Simulation summary

| formula | symmetry | theory | result |
|---|---|---|---|
| PtZrLa | P4/nmm | r2SCAN | 5d orbital population per Pt atom (occupied states) 8.8; normalized first moment of the occupied Pt 5d projected density of states about EF -3.99 eV |
| LuB₆O₁₂H₃ | R3c | r2SCAN | 5d orbital population per Lu atom (occupied states) 1.1; centre of gravity of the occupied Lu 5d states with respect to the top of the valence band -2.98 eV; 4f orbital population per Lu atom (occupied states) 14; centre of gravity of the occupied Lu 4f states with respect to the top of the valence band -1.41 eV; 1s orbital population per H atom (occupied states) 0.3; centre of gravity of the occupied H 1s states with respect to the top of the valence band -6.05 eV |
| YbKO₂ | P6₃/mmc | r2SCAN | 2p orbital population per O atom (occupied states) 5.0; centre of gravity of the occupied O 2p states with respect to the top of the valence band -2.34 eV |
| InAg₃La₂ | Fmmm | r2SCAN | 5s orbital population per In atom (occupied states) 1.3; normalized first moment of the occupied In 5s projected density of states about EF -5.64 eV; 5p orbital population per In atom (occupied states) 2.3; normalized first moment of the occupied In 5p projected density of states about EF -1.77 eV |